Computed values

| Formula | Space group | Case | Functional | Remark | Result |
|---|---|---|---|---|---|
| rhombohedral Bi2Se3 | - | tantalum-on-bismuth substitution, 1 in every 14 substituted | LDA | doubtful: it includes the strain energy of another functional's geometry | substitutional energy 0.48 eV |
| CaNbIr2Al (100) surface | #119 | 4.1 Å thick film | r²SCAN | - | surface energy per unit area 1.66 J/m2 |
| MgCo | #227 | neutral cobalt on the magnesium site, supercell size: 24 atoms | HSE | doubtful: the cells may differ in a second way, such as a distortion that only some of them made, so their differences needn't come from the stated change | electronic density of states near the Fermi level (within about 0.4 eV) 0.272 states/eV per atom; near-EF spin polarization 0.87 % |
| NiAgCu4 | P-3m1 | (11-20) surface, 7.8 Å film | MACE-MPA-0 (machine-learned potential) | - | surface energy per unit area 1.27 J/m2 |
| Hf4In2BN (10-10) surface | #164 | 14.4 Å thick film | r²SCAN | - | mean nearest-neighbor separation 2.454 Å; z_max − z_min of the slab's atomic positions 13.34 Å; minimum interatomic distance 2.158 Å |
| InGaAl2P4 | #121 | germanium-on-aluminum substitution, 1 in every 16 substituted | r²SCAN | - | length of lattice vector a 5.595 Å; lattice parameter c 11.09 Å; mean dopant–neighbour distance over the 4 closest atoms 2.439 Å; per-atom volume change ΔV/V0 0.304 % |
| Au3Ag2Bi3 | #193 | neutral silver on the gold site, supercell size: 32 atoms | r²SCAN | doubtful: the cells may differ in a second way, such as a distortion that only some of them made, so their differences needn't come from the stated change | electronic density of states near the Fermi level (within about 0.4 eV) 0.340 states/eV per atom |
| USeO5 | #11 | - | r2SCAN+D3(BJ) | - | average interlayer distance d 5.336 Å |
| ZrAg2In | #225 | neutral zirconium vacancy, 32-site supercell, all Δμ = 0 relative to the elemental phases | GGA-PBEsol | doubtful | formation enthalpy 0.68 eV |
| Sr6AlGaO2 | #225 | - | HSE12 | - | volume per atom 27.2 Å³ per atom |
| Ti3Sb (101) surface | #140 | 7.0 Å thick film | HISS | - | work function 3.62 eV |
| pyrochlore Lu2Ge2O7 | - | gallium-on-germanium substitution, 1 in every 8 substituted | r²SCAN | - | length of lattice vector a 9.835 Å; mean dopant–neighbour distance over the 6 closest atoms 1.966 Å; per-atom volume change ΔV/V0 0.616 % |
| RbLiZnO2 | #12 | indium-on-zinc substitution, 1 in every 6 substituted | r²SCAN | - | length of lattice vector a 10.99 Å; b-axis lattice constant 3.435 Å; lattice parameter c 8.530 Å; mean dopant–neighbour distance over the 4 closest atoms 2.175 Å; per-atom volume change ΔV/V0 4.809 % |
| Ti6MoCu (100) surface | #139 | 4.3 Å thick film | SOGGA | - | work function 4.08 eV |
| Mg8AuAl2 | Immm | (001) surface, 7.1 Å film | GGA-PBEsol | - | surface energy per unit area 0.83 J/m2 |
| Nb3WSi2C6 | #156 | tantalum-on-niobium substitution (site 1 of 3), 1 in every 9 substituted | TPSS | doubtful: it includes the strain energy of another functional's geometry | substitutional energy -0.36 eV |